Computed values

1. CaAu2Ga6 in P4/mmm: DFT-r2SCAN 5d-projected electron count per Au site in the occupied bands 9.7, occupied Au 5d band centre relative to E$_{F}$ -5.13 eV, 4s-projected electron count per Ga site in the occupied bands 1.2, occupied Ga 4s band centre relative to E$_{F}$ -5.61 eV, 4p-projected electron count per Ga site in the occupied bands 2.0, occupied Ga 4p band centre relative to E$_{F}$ -4.31 eV
2. SrPd$_{2}$F$_{8}$ in C2/m, monoclinic: r2SCAN shifted to the HSE06 gap long-wavelength limit of the optical refractive index n$_{∞}$ 1.85, optical dielectric constant 3.44, real refractive index (589 nm) 2.00, double refraction at long wavelengths 0.434, birefringence Δn at 589 nm 0.718, direct optical absorption onset E$_{onset}$ at 1 μm⁻¹ 3.27 eV
3. Ca$_{2}$IrGe$_{2}$ in P4/mbm, tetragonal: DFT-r2SCAN Ge–Ge nearest-neighbor distance 2.55 Å, Ir–Ge nearest-neighbor distance 2.59 Å, Ca–Ge nearest-neighbor distance 2.89 Å
4. GaAlS$_{3}$ in C2/m, monoclinic: r2SCAN+rVV10 formation energy relative to the convex hull 116 meV per atom, cohesion energy 4.13 eV atom⁻¹, calculated density 3.02 g/cm^3